With RPBE, we obtain for P solute at the Σ13 (320)/[001] symmetrical tilt grain boundary of fcc Cu (one impurity atom per 0.69 nm²) (remark: the same calculation in r2SCAN missed its lab check) a segregation energy at the preferred site with respect to the substitutional position in bulk Cu (negative = exothermic) of -0.73 eV.